Calculated properties

hexagonal GeLaRh6Si3 (space group #187)
functional: r²SCAN
n(La 5d) per atom summed over filled states: 2.2
EF-referenced center of mass of the occupied La 5d partial DOS: -3.10 eV
n(La 4f) per atom summed over filled states: 0.2
EF-referenced center of mass of the occupied La 4f partial DOS: -2.04 eV
n(Rh 4d) per atom summed over filled states: 8.4
EF-referenced center of mass of the occupied Rh 4d partial DOS: -2.87 eV

AgTaO3 (space group P4/mbm)
functional: r²SCAN
n(Ag 4d) per atom summed over filled states: 9.9
occupied Ag 4d band center relative to the valence band maximum: -1.50 eV
n(Ta 5d) per atom summed over filled states: 2.3
occupied Ta 5d band center relative to the valence band maximum: -4.76 eV
n(O 2p) per atom summed over filled states: 4.9
occupied O 2p band center relative to the valence band maximum: -3.31 eV

orthorhombic MnCl2·H2O (space group #62)
functional: r2SCAN+U+rVV10
n(Mn 3d) per atom summed over filled states: 5.2
occupied Mn 3d band center relative to the valence band maximum: -2.56 eV
n(O 2p) per atom summed over filled states: 5.1
occupied O 2p band center relative to the valence band maximum: -4.95 eV
n(H 1s) per atom summed over filled states: 0.3
occupied H 1s band center relative to the valence band maximum: -7.87 eV

Ba3CaAm2O9 (space group P-3m1)
functional: r²SCAN
n(O 2p) per atom summed over filled states: 4.9
occupied O 2p band center relative to the valence band maximum: -2.39 eV

zircon-type O4SiU
functional: r2SCAN+U
n(O 2p) per atom summed over filled states: 4.9
occupied O 2p band center relative to the valence band maximum: -4.31 eV

Y4ZrRh5 (space group P4/mmm)
functional: r²SCAN
n(Y 4d) per atom summed over filled states: 2.0
EF-referenced center of mass of the occupied Y 4d partial DOS: -2.60 eV
n(Zr 4d) per atom summed over filled states: 2.8
EF-referenced center of mass of the occupied Zr 4d partial DOS: -3.11 eV
n(Rh 4d) per atom summed over filled states: 8.4
EF-referenced center of mass of the occupied Rh 4d partial DOS: -2.66 eV

La2Rh2O7 (space group Fd-3m)
functional: r²SCAN
n(La 5d) per atom summed over filled states: 1.1
EF-referenced center of mass of the occupied La 5d partial DOS: -3.87 eV
n(La 4f) per atom summed over filled states: 0.2
EF-referenced center of mass of the occupied La 4f partial DOS: -2.81 eV
n(Rh 4d) per atom summed over filled states: 7.0
EF-referenced center of mass of the occupied Rh 4d partial DOS: -3.06 eV

Bi2MgCoO6 (space group P21/c)
functional: r2SCAN+U
n(Bi 6s) per atom summed over filled states: 1.7
EF-referenced center of mass of the occupied Bi 6s partial DOS: -8.70 eV
n(Bi 6p) per atom summed over filled states: 1.3
EF-referenced center of mass of the occupied Bi 6p partial DOS: -4.35 eV
n(Co 3d) per atom summed over filled states: 7.1
EF-referenced center of mass of the occupied Co 3d partial DOS: -2.88 eV

Fe(SeO4)F (space group C2/c)
functional: r2SCAN+U
n(F 2p) per atom summed over filled states: 5.7
occupied F 2p band center relative to the valence band maximum: -2.95 eV

MgRhPtAl (space group F-43m)
functional: r²SCAN
n(Rh 4d) per atom summed over filled states: 8.7
EF-referenced center of mass of the occupied Rh 4d partial DOS: -3.00 eV
n(Pt 5d) per atom summed over filled states: 9.2
EF-referenced center of mass of the occupied Pt 5d partial DOS: -4.40 eV
n(Al 3p) per atom summed over filled states: 2.4
EF-referenced center of mass of the occupied Al 3p partial DOS: -4.43 eV

YAuSe2 (space group P-421m)
functional: r²SCAN
n(Y 4d) per atom summed over filled states: 1.9
n(Au 5d) per atom summed over filled states: 9.7
occupied Au 5d band center relative to the valence band maximum: -3.48 eV
n(Se 4p) per atom summed over filled states: 4.7
occupied Se 4p band center relative to the valence band maximum: -2.88 eV

Ca2NiPd3Sb4 (space group P-4m2)
functional: r²SCAN
n(Ni 3d) per atom summed over filled states: 9.0
EF-referenced center of mass of the occupied Ni 3d partial DOS: -1.53 eV
n(Pd 4d) per atom summed over filled states: 9.4
EF-referenced center of mass of the occupied Pd 4d partial DOS: -3.52 eV
n(Sb 5s) per atom summed over filled states: 1.7
EF-referenced center of mass of the occupied Sb 5s partial DOS: -9.75 eV